At the r2SCAN+rVV10 with HSE06 band edges level, the V_Cl defect in C12H12CdCl2N2O2 [P-1] (in equilibrium with the host's decomposition products) (remark: further charges may be stable) shows a defect formation enthalpy with the Fermi energy at midgap of 0.31 eV. According to r2SCAN with HSE06 band edges, the Si_As defect in keutschite (Cu2AgAsS4) (under the most favorable growth conditions for the defect) has a defect formation enthalpy with the Fermi energy at midgap of 0.09 eV. At the r2SCAN with HSE06 band edges level, the Zn_Sc defect in bixbyite Sc2O3 (Wyck. 8a, frac. coords. 0 0 0, most defect-favoring growth limit) shows a defect formation enthalpy with the Fermi energy at midgap of 0.33 eV. At the r2SCAN+rVV10 with HSE06 band edges level, the H_i defect in SbSiTe3 [R-3] (under the most favorable growth conditions for the defect) (remark: further charges may be stable) shows a defect formation enthalpy with the Fermi energy at midgap of 1.24 eV.